{"compound": "BaSrHfTiO6", "space_group": "Pmmm", "system": "-2% biaxial strain in the (100) plane", "method": "DFT (PBEsol)", "cell parameter a [Å]": 4.099, "b-axis lattice constant [Å]": 5.574, "cell length c [Å]": 5.577, "ρ [g/cm³]": 7.132, "mean nearest-neighbour distance [Å]": 2.127, "minimum first-shell distance around Ba [Å]": 2.787}
{"compound": "Na3SbS4", "space_group": "I-43m", "system": "+4.5% shear strain between [001] and [110]", "method": "DFT (PBEsol)", "mean nearest-neighbour distance [Å]": 2.551, "minimum first-shell distance around Na [Å]": 2.868}
{"compound": "InAl3O6", "space_group": "R3", "system": "+2% biaxial strain in the (0001) plane", "method": "HSE06@PBE", "theoretical energy band gap [eV]": 5.09}
{"compound": "europium indium germanide Eu3In4Ge", "space_group": "I4/mcm, No. 140", "method": "PBE+U", "V/N [Å³/atom]": 30.0}
{"compound": "Hf6C5N", "space_group": "C2/m, No. 12", "method": "DFT-LDA", "V/N [Å³/atom]": 11.8}
{"compound": "titanium niobium oxide TiNbO4", "space_group": "I-4m2, No. 119", "method": "SevenNet-0 (machine-learned potential)", "V/N [Å³/atom]": 12.7}
{"compound": "Pt2GeSi", "space_group": "P21/m, No. 11", "method": "DFT (PBE)", "electronic density of states near the Fermi level (within about 0.2 eV) [states/eV per atom]": 0.244}
{"compound": "Nb2SSe3", "system": "2D form", "method": "DFT (PBE)", "vacuum work function [eV]": 5.64}
{"compound": "yttrium iron silicide Y5Fe4Si6", "space_group": "Immm, No. 71", "method": "DFT (PBE)", "net magnetization [μB per atom]": 0.48}
{"compound": "hexagonal close-packed Pd", "method": "DFT (PBEsol)", "electronic density of states near the Fermi level (within about 0.2 eV) [states/eV per atom]": 2.307}
{"compound": "barium calcium titanium oxide BaCaTi2O6", "space_group": "Fm-3m, No. 225", "system": "fixed BaSrTi2O6 cell", "method": "DFT (PBE)", "mean nearest-neighbour distance [Å]": 2.157, "avg. NN distance at the Ca site (12 neighbors) [Å]": 2.818}
{"compound": "Sc-Cd compound ScCd4", "space_group": "I4/m, No. 87", "system": "ε_[001] = -3%, uniaxial", "method": "DFT (PBEsol)", "density of states at the Fermi level [states/eV per atom]": 0.571, "strain energy [meV atom⁻¹]": 4.836, "uniaxial stress (tension positive) [GPa]": -2.220}
{"compound": "ruthenium platinum iridium silicide RuPtIr2Si8", "space_group": "P2/m, No. 10", "system": "pressurized to 2.5 GPa", "method": "RPBE", "electronic density of states near the Fermi level (within about 0.4 eV) [states/eV per atom]": 0.355}
{"compound": "Fe-Co-Ga compound Fe2CoGa", "space_group": "P4/mmm, No. 123", "method": "PET-OMat-S (machine-learned potential)", "remark": "without LO-TO splitting", "top zone-centre optical mode [cm^-1]": 271}
{"compound": "TaSi3C4", "space_group": "Cm", "system": "+0.5% biaxial strain in the (100) plane", "method": "DFT (PBE)", "electronic density of states near the Fermi level (within about 0.2 eV) [states/eV per atom]": 0.211, "strain energy [meV atom⁻¹]": 0.279, "direction-averaged in-plane stress σ_ip (positive for tension) [GPa]": 1.614}
{"compound": "Mo-Ir compound MoIr9", "space_group": "P-6m2, No. 187", "method": "GFN1-xTB (tight binding)", "minimum optical phonon frequency ω_min at the Γ point (imaginary modes negative) [cm^-1]": 13.50}